When the recoil ejection of GeBr from the surface of initially bare Ge(100), with buckled dimers (p(2×2)), then modified (added Br: 1.6 per nm²) (kick along the outward normal to the group GeBr as a whole, which has 3 Ge-Ge bonds to the surface and whose Ge lies 2.18 Å below the highest atom, 1.28 nm² cell at 0 K, one trajectory after a recoil of 6.775 eV) is calculated with r2SCAN molecular dynamics, the normal kinetic energy of GeBr at 214.81 fs is 0.52 eV and the normal kinetic energy of GeBr at 286.25 fs is 0.29 eV.